gaseous SnF(hmds), name: (bis(trimethylsilyl)amido)fluorotin
functional: G0W0@ωB97X-D3(BJ)//ωB97X-D3(BJ)
remark: not checked against measurements
binding energy of occupied level 20 counted down from the HOMO, degenerate levels counted once: 22.9 eV
binding energy of occupied level 21 counted down from the HOMO, degenerate levels counted once: 24.8 eV
binding energy of occupied level 22 counted down from the HOMO, degenerate levels counted once: 34.2 eV